First-principles data

Compound	Space group	Case	Theory	Result
BaRh₂B₂	I4/mmm, no. 139	-	r2SCAN+rVV10	total magnetic moment per atom 0.00 μB/atom
beta-PbO	Pbcm, no. 57	-	r2SCAN+rVV10	total magnetic moment per atom 0.00 μB/atom
RbTmO2	R-3m	-	DFT-r2SCAN	density ρ 7.26 g/cm^3; energy above the convex hull of competing phases -102 meV per atom
CaPdH₂(110) surface	P4/mmm, no. 123	-	r2SCAN+rVV10	E_surf 0.93 J m-2
CrMn(100) surface	Pm3̄m, no. 221	-	r2SCAN+rVV10	E_surf 2.01 J m-2
CaNiSi₂(110) surface	Cmcm, no. 63	without spin polarization	DFT-r2SCAN	WF 3.03 eV
TaO₂Cl	Cmcm, no. 63	-	DD-r2SCANH with spin-orbit coupling	DD-r²SCANH direct–fundamental gap difference Eg,dir − Eg 0.00 eV
TlGaSiTe4	I-4	-	DFT-r2SCAN	V/N 35.8 Å^3/atom
GaP doped to 10^19.5 cm⁻³ with zinc and grown at 1000 °C with the anion chemical potential a fraction 0.55 of the way from the anion-poor to the anion-rich limit	-	-	VASP (PBEsol with hybrid band edges)	log10 p (cm^-3) 19.37; acceptor binding energy 0.0451 eV; dopant chemical potential relative to saturation -0.134 eV
Hf₂CH	P3m1, no. 156	face: (0 0 1)	a learned potential, on slabs that it relaxed and DFT didn't	⟨γ⟩_Wulff (MLIP-relaxed slabs, not DFT-relaxed) 1.96 J m-2; Wulff area fraction of the main facet family from slabs relaxed with a machine-learning potential but not with DFT 72 %; flatness of the Wulff polyhedron based on surface slabs relaxed only with a machine-learned force field 1.32; equilibrium crystal shape (ECS) elongation from MLFF-relaxed slabs without DFT relaxation 1; Wulff shape sphericity (MLIP-relaxed slabs, no DFT relaxation) 0.84; {001} contribution to the surface area of the equilibrium crystal shape (ECS), from slabs optimized with an ML potential rather than DFT 26 %
Cu3SnS4	I-42m	-	DFT-r2SCAN	E_form -0.44 eV/atom
Tl₂AlTeI₃	P2₁, no. 4	-	r2SCAN+rVV10	total magnetic moment per atom 0.00 μB/atom
Lu₅In₃	P6₃/mcm, no. 193	-	DFT-PBE	V/N 27.3 Å^3/atom
Rh(HF2)F2	P21/c	-	DFT-r2SCAN	E_form -1.74 eV/atom
NaMgAs	P4/nmm, no. 129	-	DFT-HSE06	calculated minimum vertical gap between the valence and conduction bands 1.83 eV
CaPbGe₂Cl₁₄	P3̄1c, no. 163	-	vdW-DF-cx	E_form -1.22 eV/atom
ReTeSe	P1̄, no. 2	H interstitial	r2SCAN+rVV10, against HSE06's band edges	donor ionization energy 0.13 eV; Hi acceptor level above the VBM 1.07 eV; depth ΔE of the deepest defect level from the closer of Ec and Ev 0.13 eV
Ag on 2-plane MgS on GaAs(110)	-	-	our DFT code (LDA)	n-type SBH 1.44 eV; log₁₀ D(E_midgap) 13.41 per eV and cm²; interfacial work of separation 1.41 J m-2; pinning factor S 0.28
ordered Ba₁.₅Sr₀.₅MgTeO₆	R3m, no. 160	-	DFT-HSE06	calculated band gap 4.21 eV
Lu₄Pd₃	I4̄3d, no. 220	-	DFT-r2SCAN	density ρ 10.87 g/cm^3; energy above the convex hull of competing phases 64 meV per atom; E_coh per atom 4.99 eV/atom; DOS at EF 0.52 per eV per atom
H|Si3Ge2|H at +1% strain with 6×10¹² electrons per cm²	-	-	our DFT code (LDA, rigid bands)	Stark shift of Eg -154 meV
Rb₂PtH₆	P3̄m1, no. 164	-	DFT-r2SCAN	density ρ 4.30 g/cm^3; energy above the convex hull of competing phases 46 meV per atom; E_coh per atom 2.78 eV/atom
K₂PO₄	C2/m, no. 12	-	DFT-r2SCAN	calculated band gap 4.36 eV
TlPb2BrCl6	P21/m	-	r2SCAN+rVV10	E_form -1.17 eV/atom
CsPd₂Pb₂	I4/mmm, no. 139	-	DFT-r2SCAN	density ρ 8.06 g/cm^3; energy above the convex hull of competing phases 70 meV per atom; E_coh per atom 3.18 eV/atom; DOS at EF 0.44 per eV per atom
RbBi₂Br₇	P1̄, no. 2	-	r2SCAN+rVV10	E_form -1.07 eV/atom
W₃ReGeAs₅(100) surface	Cm, no. 8	-	RPBE	Ead of H using RPBE -0.47 eV; Ead of S using RPBE -1.16 eV; RPBE adsorption energy of H relative to that of S 0.69 eV
Eu2NH2	P-3m1	-	DFT-r2SCAN	density ρ 7.14 g/cm^3; energy above the convex hull of competing phases 21 meV per atom; E_coh per atom 3.61 eV/atom; DOS at EF 1.24 per eV per atom
Ga₂AsSb with +0.5% applied strain	-	-	HSE with spin-orbit coupling, exact exchange interpolated by composition	energy offset of the lowest satellite valley (X or L) 0.146 eV
SiHMe(N1CCC1)2, 150 °C	-	-	our DFT code (PBE-D3)	ΔEr on the oxide surface -0.64 eV; log₁₀ of the selectivity S for oxide 7.19; log10 of the exposure required for full coverage of the hole, in Pa·s 2.34; log10 of the fractional coverage θ on the less reactive surface -6.66
K₂Sn₂S₅(110) surface	C2/c, no. 15	-	r2SCAN+rVV10	semilocal ionization energy 5.20 eV; electron affinity χ from a semilocal functional 3.25 eV
ZrSn₃S₆	Pm, no. 6	-	r2SCAN+rVV10	calculated minimum vertical gap between the valence and conduction bands 1.24 eV